Calculated properties

Compound  Case  Method  Remark  Result
amorphous HfO2 with 6.7 OH per nm²  reaction O-H* + Hf(NMe2)4 → O-Hf(NMe2)3* + HNMe2 (Hf(NMe2)4 = tetrakis(dimethylamido)hafnium) at a full inhibitor layer of (diethylamino)trimethylsilane (bound by SiMe3(NEt2) + H* → SiC3H9* + C4H11N; 2.5 per nm²), less one molecule per cell,, 1.19 nm² cell, gas at 10 Pa  transition-state theory on rev-vdW-DF2//r2SCAN+rVV10  not checked against measurements; from a constrained structure, not a true saddle; includes a rearrangement of the surface; one patch of a glass that a learned potential made; the top may be a constrained point on the way into the layer; with estimated vibrations  log10(r_net / s⁻¹) per site at 150 °C, competing reactions neglected 1.0; log10(r_net / s⁻¹) per site at 250 °C, competing reactions neglected -0.2; log10(r_net / s⁻¹) per site at 350 °C, competing reactions neglected -1.1
bare Mo(110)  reaction MoO2Cl2 → MoO2Cl* + Cl* at a full inhibitor layer of trimethoxy(phenyl)silane (bound by SiPh(OMe)3 → SiC9H13O3* + ½ H2; 1.3 per nm²), 1.54 nm² cell, gas at 10 Pa  transition-state theory on r2SCAN+rVV10  not checked against measurements; an unconfirmed saddle; the product can fall back, so it assumes a further step that takes 1 s; with estimated vibrations  log10(r_net / s⁻¹) per site at 250 °C, competing reactions neglected 3.8; log10(r_net / s⁻¹) per site at 400 °C, competing reactions neglected 3.1; log10(r_net / s⁻¹) per site at 550 °C, competing reactions neglected 2.6
bare copper(111)  reaction [C4H9S]* + MoO2Cl2 → Cl* + [C4H9S]MoO2Cl at a full inhibitor layer of butanethiol (bound by BuSH → C4H9S* + ½ H2; 6.1 per nm²), less one molecule per cell,, 1.48 nm² supercell, gas pressure 10 Pa  transition-state theory on optB88-vdW//r2SCAN+rVV10  not checked against measurements; from a constrained structure, not a true saddle; the top may be a constrained point on the way into the layer; with estimated vibrations  log10(r_net / s⁻¹) per site at 250 °C, competing reactions neglected 0.4; log10(r_net / s⁻¹) per site at 400 °C, competing reactions neglected 1.5; log10(r_net / s⁻¹) per site at 550 °C, competing reactions neglected 2.1
a-SiO2 with a surface OH coverage of 4.1 per nm²  reaction O-H* + AlMe2(OiPr) → O-AlMe2* + iPrOH (AlMe2(OiPr) = isopropoxodimethylaluminium) at a full inhibitor layer of bis(dimethylamino)dimethylsilane (bound by SiMe2(NMe2)2 + H* → SiC4H12N* + C2H7N; 2.1 per nm²), less one molecule per cell,, 1.45 nm² supercell, gas pressure 10 Pa  transition-state theory on HSE06-D3(BJ)//r2SCAN+rVV10  not checked against measurements; one patch of a glass that a learned potential made; the reference layer relaxed to a lower form; the slab has a lower form; with estimated vibrations  log10(r_net / s⁻¹) per site at 150 °C, competing reactions neglected 2.8; log10(r_net / s⁻¹) per site at 250 °C, competing reactions neglected 4.3; log10(r_net / s⁻¹) per site at 350 °C, competing reactions neglected 4.1
Al2O3 (amorphous, bare surface)  reaction O-[C4H12NSi]* + MoO2Cl2 → O-MoOCl2(O[C4H12NSi])* at a full inhibitor layer of (dimethylamino)trimethylsilane (bound by SiMe3(NMe2) → SiC4H12N* + CH3*; 0.9 per nm²), 1.11 nm² supercell, gas pressure 10 Pa  transition-state theory on rev-vdW-DF2//r2SCAN+rVV10  not checked against measurements; an unconfirmed saddle; one patch of a glass that a learned potential made; the product can fall back, so it assumes a further step that takes 1 s; with estimated vibrations  log10(r_net / s⁻¹) per site at 250 °C, competing reactions neglected -13.7; log10(r_net / s⁻¹) per site at 400 °C, competing reactions neglected -11.1; log10(r_net / s⁻¹) per site at 550 °C, competing reactions neglected -11.2
bare tungsten(110)  reaction Hf(NMe2)4 → C8H23HfN4* + H* (by C-H scission; Hf(NMe2)4 = tetrakis(dimethylamido)hafnium) at a full inhibitor layer of acetic acid (bound by AcOH → C2H3O2* + ½ H2; 7.4 per nm²), 1.48 nm² supercell, gas pressure 10 Pa  transition-state theory on optB88-vdW//r2SCAN+rVV10  not checked against measurements; assumes that the H is carried off; the inhibitors move aside, over an unknown barrier; with estimated vibrations  log10(r_net / s⁻¹) per site at 150 °C, competing reactions neglected -30.3; log10(r_net / s⁻¹) per site at 250 °C, competing reactions neglected -25.8; log10(r_net / s⁻¹) per site at 350 °C, competing reactions neglected -22.7
bare TiN(100)  reaction ZnEt2 → ZnEt* + Et* (ZnEt2 = diethylzinc), 1.16 nm² cell, gas at 10 Pa  transition-state theory on r2SCAN+rVV10  this method missed its lab check on sticking probabilities; the product can fall back, so it assumes a further step that takes 1 s; with estimated vibrations  log10(r_net / s⁻¹) per site at 150 °C, competing reactions neglected -7.9; log10(r_net / s⁻¹) per site at 250 °C, competing reactions neglected -8.0; log10(r_net / s⁻¹) per site at 350 °C, competing reactions neglected -8.8; log10(r_net / s⁻¹) per site at 450 °C, competing reactions neglected -9.4
amorphous MoO3 with 4.1 OH per nm² (a model of molybdenum's native oxide)  reaction C6H6N* + H2O → aniline + OH* at a full inhibitor layer of aniline (bound by aniline + OH* → C6H6N* + H2O; 2.7 per nm²), 1.46 nm² cell, gas at 10 Pa  transition-state theory on rev-vdW-DF2//r2SCAN+rVV10  r2SCAN+rVV10 missed its lab check on layers' densities and losses; from a constrained structure, not a true saddle; one patch of a glass that a learned potential made; with estimated vibrations  log10(r_net / s⁻¹) per site at 150 °C, competing reactions neglected 0.4; log10(r_net / s⁻¹) per site at 250 °C, competing reactions neglected 0.9; log10(r_net / s⁻¹) per site at 350 °C, competing reactions neglected 1.3; log10(r_net / s⁻¹) per site at 450 °C, competing reactions neglected 1.6
amorphous Si2N2O with 1.7 NH2, 3.4 OH and 3.4 NH per nm²  reaction SiCl4 → SiCl3* + Cl*, 1.18 nm² cell, gas at 10 Pa  transition-state theory on HSE06-D3(BJ)//r2SCAN+rVV10  r2SCAN+rVV10 missed its lab check on sticking probabilities; its edge-sharing tetrahedra may be unusually reactive; one patch of a glass that a learned potential made; the product can fall back, so it assumes a further step that takes 1 s; the slab has a lower form; with estimated vibrations  log10(r_net / s⁻¹) per site at 150 °C, competing reactions neglected -2.3; log10(r_net / s⁻¹) per site at 250 °C, competing reactions neglected -2.0; log10(r_net / s⁻¹) per site at 350 °C, competing reactions neglected -2.3; log10(r_net / s⁻¹) per site at 450 °C, competing reactions neglected -3.7
hydroxylated monoclinic ZrO2 (-111) surface with a bridging OH density of 4.5 nm⁻²  reaction Hf(OtBu)4 → Hf(OtBu)3* + OtBu* (Hf(OtBu)4 = tetrakis(tert-butoxo)hafnium), 1.33 nm² supercell, gas pressure 10 Pa  transition-state theory on ωB97M-V//r2SCAN+rVV10  r2SCAN+rVV10 missed its lab check on sticking probabilities; a lower path may exist; crowded by its periodic images; includes a rearrangement of the surface; the product can fall back, so it assumes a further step that takes 1 s; the saddle may be that of another motion; with estimated vibrations  log10(r_net / s⁻¹) per site at 150 °C, competing reactions neglected -7.7; log10(r_net / s⁻¹) per site at 250 °C, competing reactions neglected -6.1; log10(r_net / s⁻¹) per site at 350 °C, competing reactions neglected -5.1; log10(r_net / s⁻¹) per site at 450 °C, competing reactions neglected -5.1
a-Si3N4 with 4.3 NH2/nm² and 4.3 NH/nm²  reaction N-H* + butanal → N-(butanal·H)*, 1.16 nm² supercell, gas pressure 10 Pa  transition-state theory on rev-vdW-DF2//r2SCAN+rVV10  this method missed its lab check on sticking probabilities; includes a surface proton's move; its edge-sharing tetrahedra may be unusually reactive; one patch of a glass that a learned potential made; the product can fall back, so it assumes a further step that takes 1 s; the slab has a lower form; with estimated vibrations  log10(r_net / s⁻¹) per site at 150 °C, competing reactions neglected -13.6; log10(r_net / s⁻¹) per site at 250 °C, competing reactions neglected -13.8; log10(r_net / s⁻¹) per site at 350 °C, competing reactions neglected -13.9; log10(r_net / s⁻¹) per site at 450 °C, competing reactions neglected -14.0
disordered RuO2/Ru(0001) with 3.8 OH nm⁻², a stand-in for ruthenium's native oxide  reaction O-H* + Hf(NMe2)4 → O-Hf(NMe2)3* + HNMe2 (Hf(NMe2)4 = tetrakis(dimethylamido)hafnium) at a full inhibitor layer of aniline (bound by aniline + OH* → C6H6N* + H2O; 3.8 per nm²), less one molecule per cell,, 1.57 nm² supercell, gas pressure 10 Pa  transition-state theory on r2SCAN+rVV10  not checked against measurements; from a constrained structure, not a true saddle; its electronic state is in doubt; one patch of a glass that a learned potential made; the top may be a constrained point on the way into the layer; with estimated vibrations  log10(r_net / s⁻¹) per site at 150 °C, competing reactions neglected -2.7; log10(r_net / s⁻¹) per site at 250 °C, competing reactions neglected -3.2; log10(r_net / s⁻¹) per site at 350 °C, competing reactions neglected -3.5
amorphous Ta2O5 with 4.7 OH per nm²  reaction BuPO3H2 → PC4H10O3* + H* (BuPO3H2 = butylphosphonic acid), 1.27 nm² cell, gas at 10 Pa  transition-state theory on HSE06-D3(BJ)//r2SCAN+rVV10  r2SCAN+rVV10 missed its lab check on sticking probabilities; a higher saddle may lie on the way; no saddle was found; one patch of a glass that a learned potential made; the product can fall back, so it assumes a further step that takes 1 s; the slab has a lower form  log10(r_net / s⁻¹) per site at 150 °C, competing reactions neglected 4.3; log10(r_net / s⁻¹) per site at 250 °C, competing reactions neglected 4.3; log10(r_net / s⁻¹) per site at 350 °C, competing reactions neglected 4.1; log10(r_net / s⁻¹) per site at 450 °C, competing reactions neglected 1.8
bare ruthenium(0001)  reaction HfCl4 → HfCl3* + Cl* at a full inhibitor layer of 2,2,6,6-tetramethyl-3,5-heptanedione (enol) (bound by Hthd → C11H19O2* + ½ H2; 1.9 per nm²), 1.57 nm² supercell, gas pressure 10 Pa  transition-state theory on rev-vdW-DF2//r2SCAN+rVV10  not checked against measurements; a higher saddle may lie on the way; other bonds change too; the inhibitors move aside, over an unknown barrier; with estimated vibrations  log10(r_net / s⁻¹) per site at 150 °C, competing reactions neglected 4.2; log10(r_net / s⁻¹) per site at 250 °C, competing reactions neglected 4.1; log10(r_net / s⁻¹) per site at 350 °C, competing reactions neglected 4.1
a-TiO2 with a surface OH coverage of 4.1 per nm²  reaction [C5H6N]* + Ru(tmm)(CO)3 → [C5H6N]Ru(tmm)(CO)2* + CO (Ru(tmm)(CO)3 = tricarbonyl(trimethylenemethane)ruthenium) at a full inhibitor layer of pyridine (bound by pyridine + H* → C5H6N*; 1.4 per nm²), 1.46 nm² supercell, gas pressure 10 Pa  transition-state theory on ωB97M-V//r2SCAN+rVV10  not checked against measurements; a product has no bond to the surface, and might desorb; from a constrained structure, not a true saddle; one patch of a glass that a learned potential made; other bonds change too; the reference layer relaxed to a lower form; with estimated vibrations  log10(r_net / s⁻¹) per site at 150 °C, competing reactions neglected -19.7; log10(r_net / s⁻¹) per site at 250 °C, competing reactions neglected -16.0; log10(r_net / s⁻¹) per site at 350 °C, competing reactions neglected -13.4
H-terminated Si(100)-(2×1), one H per surface dimer atom  reaction Si-H* + HfCp2Cl2 → Si-Cl* + HfH(C5H5)2Cl (HfCp2Cl2 = dichlorobis(cyclopentadienyl)hafnium), 1.18 nm² supercell, gas pressure 10 Pa  transition-state theory on rev-vdW-DF2//r2SCAN+rVV10  this method missed its lab check on sticking probabilities  log10(r_net / s⁻¹) per site at 150 °C, competing reactions neglected -10.9; log10(r_net / s⁻¹) per site at 250 °C, competing reactions neglected -9.1; log10(r_net / s⁻¹) per site at 350 °C, competing reactions neglected -7.9; log10(r_net / s⁻¹) per site at 450 °C, competing reactions neglected -7.0
bare platinum(111)  reaction Hf(NMe2)4 → Hf(NMe2)3* + NMe2* (Hf(NMe2)4 = tetrakis(dimethylamido)hafnium) at a full inhibitor layer of butanethiol (bound by BuSH → C4H9S* + ½ H2; 5.4 per nm²), 1.67 nm² supercell, gas pressure 10 Pa  transition-state theory on optB88-vdW//r2SCAN+rVV10  not checked against measurements; a surface atom is drawn up, over an unknown barrier; from a constrained structure, not a true saddle; the final products' energy is unknown; with estimated vibrations  log10(r_net / s⁻¹) per site at 150 °C, competing reactions neglected -39.4; log10(r_net / s⁻¹) per site at 250 °C, competing reactions neglected -33.3; log10(r_net / s⁻¹) per site at 350 °C, competing reactions neglected -29.1
amorphous WO3 with 4.1 OH/nm² (model of the native oxide on W)  reaction aniline → NHPh* + H* (by N-H scission), 1.46 nm² supercell, gas pressure 10 Pa  transition-state theory on r2SCAN+rVV10  this method missed its lab check on sticking probabilities; one patch of a glass that a learned potential made; the product can fall back, so it assumes a further step that takes 1 s; with estimated vibrations  log10(r_net / s⁻¹) per site at 150 °C, competing reactions neglected -9.8; log10(r_net / s⁻¹) per site at 250 °C, competing reactions neglected -10.5; log10(r_net / s⁻¹) per site at 350 °C, competing reactions neglected -11.0; log10(r_net / s⁻¹) per site at 450 °C, competing reactions neglected -11.4
bare C54-TiSi2(001)  reaction Hf(NMe2)4 → C8H23HfN4* + H* (by C-H scission; Hf(NMe2)4 = tetrakis(dimethylamido)hafnium) at a full inhibitor layer of pyridine (bound by pyridine → C5H4N* + H*; 3.8 per nm²), 1.57 nm² cell, gas at 10 Pa  transition-state theory on r2SCAN+rVV10  not checked against measurements; assumes that the H is carried off; the slab has a lower form; with estimated vibrations  log10(r_net / s⁻¹) per site at 150 °C, competing reactions neglected -28.9; log10(r_net / s⁻¹) per site at 250 °C, competing reactions neglected -24.8; log10(r_net / s⁻¹) per site at 350 °C, competing reactions neglected -21.9
bare Co(0001)  reaction CoCp2 → Co(C5H5)* + C5H5* (CoCp2 = bis(cyclopentadienyl)cobalt) at a full inhibitor layer of (dimethylamino)trimethylsilane (bound by SiMe3(NMe2) → SiC5H14N* + ½ H2; 2.0 per nm²), less one molecule per cell,, 1.47 nm² cell, gas at 10 Pa  transition-state theory on optB88-vdW//r2SCAN+rVV10  not checked against measurements; from a constrained structure, not a true saddle; the inhibitors move aside, over an unknown barrier; with estimated vibrations  log10(r_net / s⁻¹) per site at 150 °C, competing reactions neglected -4.2; log10(r_net / s⁻¹) per site at 250 °C, competing reactions neglected -1.7; log10(r_net / s⁻¹) per site at 350 °C, competing reactions neglected -1.4